{"compound": "zinc-blende aluminium nitride", "system": "+3% uniaxial strain along [001]", "method": "MS-B86bl", "strain energy Es [meV/atom]": 5.704, "σ_uniaxial (tensile > 0) [GPa]": 6.141}
{"compound": "ordered In0.5Ga0.5S0.75Te0.25", "space_group": "P3m1", "method": "MACE-MPA-0+D3(BJ) (machine-learned potential)", "remark": "without LO-TO splitting", "highest-frequency Γ mode without LO–TO splitting [1/cm]": 294}
{"compound": "NbZn2Al", "space_group": "P4/mmm", "method": "r²SCAN", "ΔHf [eV per atom]": -0.33}
{"compound": "ordered Si0.5Ge1.5N2O", "space_group": "P1", "method": "BLYP", "remark": "doubtful", "mh* (harmonic average over directions) [m_e]": 2.901}
{"compound": "AlPbO3", "space_group": "P-31m", "system": "+0.5% uniaxial strain along [11-20]", "method": "LAK", "calculated direct band gap [eV]": 0.744}
{"compound": "Li2TiI6", "space_group": "R-3", "system": "on the lattice of Li2HfI6", "method": "HSE06+D3", "calculated direct band gap [eV]": 1.916}
{"compound": "Ca2GaSi", "space_group": "Amm2", "method": "optB88-vdW", "mean atomic volume [A^3/atom]": 24.7}
{"compound": "ordered Mg0.75Cd0.25Ge2", "space_group": "R-3m", "method": "r²SCAN", "electronic density of states near the Fermi level (within about 0.4 eV) [states/eV per atom]": 0.204, "ω_max(Γ) of the simulation cell [1/cm]": 270.4, "alloy formation enthalpy from the R-3m parent compounds MgGe2 and CdGe2 [meV/atom]": 7.661}